Calculated properties

Task: estimate the TASK on r2SCAN geometries result for W-doped InGaZnO₄ (R3m, 25% of Zn sites substituted, 3.1×10²¹ cm⁻³) (crystal with separate Ga and Zn layers, neutral dopants in a periodic supercell, undoped r2SCAN lattice parameters, Cs site symmetry, without SOC) (remark: not checked against measurements; another form is close in energy, and other methods may prefer it; its carriers are neither clearly free nor bound; the valence band edge is ill-defined).
Answer: mean energy of the minority-spin W d level in the conduction band (above the valence band edge) 6.15 eV, bottom of the minority-spin W d level in the conduction band (above the valence band edge) 5.47 eV, top of the minority-spin W d level in the conduction band (above the valence band edge) 6.87 eV, filling of the minority-spin W d level in the conduction band 0.0 % and share on W of the minority-spin W d level in the conduction band 54 %

Q: What does PBE0-D3(BJ) give for gaseous Ni(CO)4?
A: The dipole moment is 0.00 D, the HOMO energy is -7.74 eV, the calculated HOMO-LUMO gap is 6.72 eV, the zero-point energy is 84.7 kJ/mol and the standard entropy at 298 K is 394 J/(mol K).

Task: estimate the r2SCAN+SOC result for α-ThSi2-type lanthanum disilicide (I4₁/amd) (remark: not checked against measurements).
Answer: product ρλ of resistivity and mean free path (constant mean free path, along a) 13.9 ×10⁻¹⁶ Ω m², product ρλ of resistivity and mean free path (constant mean free path, along c) 15.4 ×10⁻¹⁶ Ω m² and product ρλ of resistivity and mean free path (constant mean free path, averaged over directions) 14.4 ×10⁻¹⁶ Ω m²

Task: estimate the r2SCAN+rVV10 result for the reaction Ru(dmbd)(CO)3 → Ru(dmbd)(CO)2* + CO (Ru(dmbd)(CO)3 = tricarbonyl(2,3-dimethylbutadiene)ruthenium) on wurtzite CoO(0001) with 5.7 bridging OH per nm² (a model of native cobalt oxide) (1.40 nm² supercell) (remark: not checked against measurements).
Answer: reaction energy (from the separated reactants to the adsorbed products) -0.17 eV, reaction energy (from the separated reactants to the separated products) -0.02 eV and desorption energy of the gaseous product 0.15 eV

Q: What does r2SCAN on r2SCAN+rVV10 geometries give for the reaction Si-F + HF → Si-F + HF of one molecule with one Si-F bond in Si₃₆F₈O₆₈ model of FSG (SiOF) containing 7 atom % F (one representative bond, length 1.59 Å, reacting Si center with 1 F and 3 O neighbors, departing F with 1 Si) (remark: barely checked against measurements; the glass is a bond-switching model; probably about 0.2 eV too low, to judge by coupled cluster on molecules)?
A: The transition-state energy (relative to the free gas and the empty glass) is 1.27 eV and the activation barrier (from the molecule's lowest state beside the bond) is 1.64 eV.

Task: estimate the r²SCAN result for an In atom (bonded to 6 O; to 5 O without the defect; 3.97 Å from the defect) at interstitial H (charge -1; as a hydroxyl; nearest metals Ga at 2.5 Å, In at 2.8 Å, Zn at 2.8 Å, Zn at 3.2 Å and Ga at 3.3 Å) in amorphous In-Ga-Zn oxide (In:Ga:Zn = 3:1:2) (remark: such values missed their lab check, which had only other elements; a learned potential made the glass; it may ionize in a larger cell; metals trap two of the electrons, and in HSE06 such forms are almost never as stable as charge +1; the sign means little, as η is near 1).
Answer: quadrupole coupling C_Q of ¹¹⁵In 287 MHz and field-gradient asymmetry η 0.91

Task: estimate the transition-state theory on HSE06-D3(BJ)//r2SCAN+rVV10 result for the etch step (*N)2(*NH)SiF + HF(g) → (*N)2SiF2···*NH2 (HF adding across the Si-N back bond (to *NH); biaxially strained by -2%) on β-Si₃N₄(0001) with 6.0 × 10¹⁴ NH₂/cm² and 6.0 × 10¹⁴ NH/cm² (1.44 nm² surface cell) (remark: r2SCAN+rVV10 missed its lab check on barriers; a lower path may exist).
Answer: log10 of the rate of crossing the barrier in s⁻¹ (from the gas at 1 Torr, per free site, 25 °C) -13.2, log10 of the rate of crossing the barrier in s⁻¹ (from the gas at 1 Torr, per free site, 250 °C) -6.5, log10 of the rate of crossing the barrier in s⁻¹ (from the gas at 1 Torr, per free site, 600 °C) -3.0, log10 of the rate constant of crossing the barrier in s⁻¹ (from the adsorbed state, 25 °C) -10.7, log10 of the rate constant of crossing the barrier in s⁻¹ (from the adsorbed state, 250 °C) -1.1 and log10 of the rate constant of crossing the barrier in s⁻¹ (from the adsorbed state, 600 °C) 3.9

Task: estimate the r2SCAN + Boltzmann transport with a constant mean free path result for Pd₂BaSb₂ (P4/nmm) (structure optimized with r2SCAN) (remark: not checked against measurements).
Answer: transverse orbital magnetoresistance Δρ/ρ (averaged over three axes, with field times mean free path at 100 T nm) 4.0 %, transverse orbital magnetoresistance Δρ/ρ (averaged over three axes, with field times mean free path at 1000 T nm) 71 %, longitudinal orbital magnetoresistance Δρ/ρ (averaged over three axes, with field times mean free path at 100 T nm) 1.9 % and longitudinal orbital magnetoresistance Δρ/ρ (averaged over three axes, with field times mean free path at 1000 T nm) 20 %

Task: estimate the PBE0-D3(BJ)//ωB97X-D3(BJ) result for the gas-phase ion-pair formation e⁻ + HMe-amd → Me-amd⁺ (rearranged) + H⁻ + e⁻ (parent molecule: N,N'-dimethylacetamidine) (remark: not checked against measurements).
Answer: thermochemical threshold energy at 0 K 11.50 eV

Task: estimate the r²SCAN result for an O atom (bonded to 2 In and 2 Ga; 3.65 Å from the defect) at interstitial H (charge +1; as a hydroxyl; nearest metals In at 2.7 Å, In at 2.7 Å, In at 2.7 Å, Ga at 3.0 Å and In at 3.3 Å) in amorphous In-Ga oxide (In:Ga = 1:1) (remark: such values missed their lab check; a learned potential made the glass).
Answer: quadrupole coupling C_Q of ¹⁷O -2.25 MHz and field-gradient asymmetry η 0.89

Task: estimate the rev-vdW-DF2//r2SCAN+rVV10 result for the reaction Zr* + 4 F* + 2 HCl(g) → Zr vacancy + ZrF2Cl2(g) + 2 HF(g) at a top Zr atom (originally bonded to 6 F) on amorphous ZrF4 (1.39 nm² cell) (remark: r2SCAN+rVV10 missed its lab check on which materials etch; one site of one small amorphous model).
Answer: overall reaction energy per atom removed 2.85 eV

Q: What does ωB97X-D3(BJ) give for gaseous TaCl3Br⁻ (triplet, anion of: bromotrichlorotantalum) (remark: a ground state's spin is unsure)?
A: The Ta-Cl distance (center to ligand) is 2.370 Å, the Ta-Br distance is 2.520 Å, the smallest Br-Ta-Cl angle is 107 degrees, the largest Br-Ta-Cl angle is 111 degrees, the smallest Cl-Ta-Cl angle is 109 degrees and the largest Cl-Ta-Cl angle is 111 degrees.

Q: What does PBEsol (partly with r2SCAN force constants) + T-matrix and Boltzmann transport give for germanium-site selenium (Se_{Ge}) in zinc-blende Ge₀.₅Si₀.₅ (F-43m) (ordered model, q = +2, n_def = 1×10²⁰ cm⁻³, without phonon-carrier scattering) (remark: the same calculation in r2SCAN missed its lab check on dopants that give free carriers; from a small supercell, whose images affect the defect strongly; the real, disordered material conducts heat much less well)?
A: The lattice thermal conductivity at 300 K (free paths limited by boundaries to 20 nm) is 8.62 W/(m K), the lattice thermal conductivity at 300 K (free paths limited by boundaries to 100 nm) is 21.3 W/(m K) and the lattice thermal conductivity at 300 K (free paths limited by boundaries to 1000 nm) is 46.8 W/(m K).

Q: What does rev-vdW-DF2 give for the reaction HCN* → CN* + H* on Ir(211)?
A: The C-H distance in the transition state (breaking bond) is 1.49 Å, the magnitude of the transition state's imaginary frequency (rigid slab) is 803 cm-1, the net Bader charge on the adsorbate in the transition state is -0.74 e and the zero-point correction to the forward barrier is -0.13 eV.

Q: What does RPBE-D3//r2SCAN+rVV10 give for HfF₄/hydroxylated m-ZrO₂(-111), bridging OH density 4.5 nm⁻² (adsorbed without dissociation, 0.75/nm²) (remark: not checked against measurements; a bond of the surface opens)?
A: The adsorption energy (negative if bound) is -2.67 eV.

Q: What does GGA-PBEsol give for Si at the Σ5 (210)[001] symmetric tilt grain boundary in fcc Cu (1.17 solute atoms per nm²) (remark: the same calculation in r2SCAN missed its lab check)?
A: The segregation energy from its most stable site in bulk Cu (negative if bound) (most stable site) is -0.38 eV.